Q: What does GGA-PBE give for zinc-blende ZnS (remark: doubtful: it includes the strain energy of another functional's geometry)?
A: The ΔE relative to P63mc (form 1) is -1.62 meV per atom.